Computed values

* rock-salt GaAs (Fm-3m): PBE ρ 6.107 g cm⁻³, mean distance to the closest neighbouring atom 2.699 Å, unit-cell edge length a 5.398 Å, minimum distance from Ga to any other atom 2.699 Å; vs expt.: GaAs (cubic, F-43m): density = 5.318 g/cm³ (300 K)
* Ag2CoIn3Sn2 (Pm): PBE ρ 7.949 g cm⁻³, mean distance to the closest neighbouring atom 2.734 Å, unit-cell edge length a 5.887 Å, b 4.263 Å, unit-cell parameter c 7.131 Å, lattice parameter β (conventional cell) 91.12 °
* Ga4Te3Se (P-3m1), P-3m1 order with 17% unlike pairs: r2SCAN+D3(BJ) ρ 5.306 g cm⁻³, mean distance to the closest neighbouring atom 2.521 Å, unit-cell edge length a 3.998 Å, unit-cell parameter c 33.49 Å
* ErTlSe2 (R-3m): PBEsol ρ 8.040 g cm⁻³, mean distance to the closest neighbouring atom 2.934 Å, unit-cell edge length a 4.129 Å, unit-cell parameter c 22.23 Å, average distance from the Er site to its 6 nearest neighbors 2.839 Å; vs expt.: a = 4.17, c = 23.2 Å (α-NaFeO2 type); ErTlSe2 (monoclinic): density = 7.56 g/cm³ (X-ray)
* GeSiO4 (P2_1): PBEsol ρ 2.916 g cm⁻³, mean distance to the closest neighbouring atom 1.640 Å, unit-cell edge length a 4.985 Å, b 8.446 Å, unit-cell parameter c 5.105 Å, lattice parameter β (conventional cell) 119.2 °
* fluorite-type LuH2, under biaxial strain of -1% in the (001) plane: r²SCAN ρ 9.491 g cm⁻³, mean distance to the closest neighbouring atom 2.159 Å, d_min(H–first shell) 2.159 Å, distance from H to its farthest first-shell neighbor 2.159 Å, lattice strain Δd/d0 of the (001) planes 0.881 %; vs expt.: unstrained LuH2 (fluorite, Fm-3m): density = 9.22 g/cm³
* Hf2NbC2N (I4mm): PBE ρ 11.41 g cm⁻³, mean distance to the closest neighbouring atom 2.263 Å, unit-cell edge length a 3.211 Å, unit-cell parameter c 13.77 Å, average distance from the Nb site to its 6 nearest neighbors 2.279 Å
* W2N (P-3m1): PBEsol ρ 17.57 g cm⁻³, mean distance to the closest neighbouring atom 2.157 Å, unit-cell edge length a 2.802 Å, unit-cell parameter c 5.308 Å, average distance from the W site to its 3 nearest neighbors 2.157 Å; vs expt.: W2N (cubic, Fm-3m): density = 17.7 g/cm³
* CdSn2ZnO4 (I4mm): PBE+D3(BJ) ρ 5.845 g cm⁻³, mean distance to the closest neighbouring atom 2.090 Å, unit-cell edge length a 5.550 Å, unit-cell parameter c 8.838 Å, average distance from the Cd site to its 4 nearest neighbors 2.259 Å
* MgSiN2 (P3m1): PBEsol ρ 3.071 g cm⁻³, mean distance to the closest neighbouring atom 1.785 Å, unit-cell edge length a 3.086 Å, unit-cell parameter c 5.272 Å, average distance from the Si site to its 4 nearest neighbors 1.838 Å; vs expt.: MgSiN2 (Pna21): density = 3140 kg/m³ (ceramic, 300 K)
* TiZrN2 (P-6m2): PBEsol ρ 6.410 g cm⁻³, mean distance to the closest neighbouring atom 2.195 Å, unit-cell edge length a 2.995 Å, unit-cell parameter c 5.571 Å, average distance from the Ti site to its 6 nearest neighbors 2.169 Å
* AlB2As3 (Amm2): PBE+D3(BJ) ρ 3.815 g cm⁻³, mean distance to the closest neighbouring atom 2.065 Å, unit-cell edge length a 6.930 Å, b 3.587 Å, unit-cell parameter c 19.15 Å, average first-shell bond length around the As site 2.083 Å
* ScGaAl2N4 (P3m1): PBE ρ 3.922 g cm⁻³, mean distance to the closest neighbouring atom 1.939 Å, unit-cell edge length a 3.239 Å, unit-cell parameter c 10.47 Å, average distance from the Sc site to its 4 nearest neighbors 2.056 Å
* Sc2Al3BN6 (P3m1): PBE ρ 3.284 g cm⁻³, mean distance to the closest neighbouring atom 1.860 Å, unit-cell edge length a 3.178 Å, unit-cell parameter c 15.36 Å, average distance from the Sc site to its 4 nearest neighbors 2.036 Å
* PbSnO3 (P4mm): r²SCAN ρ 9.049 g cm⁻³, mean distance to the closest neighbouring atom 2.139 Å, unit-cell edge length a 4.081 Å, average distance from the Sn site to its 5 nearest neighbors 2.043 Å; vs expt.: PbSnO3 (phase not stated): density = 8.1 g/cm³
* B7N6As (I-4m2): PBEsol ρ 3.912 g cm⁻³, mean distance to the closest neighbouring atom 1.621 Å, unit-cell edge length a 2.540 Å, unit-cell parameter c 30.87 Å, average distance from the As site to its 4 nearest neighbors 2.540 Å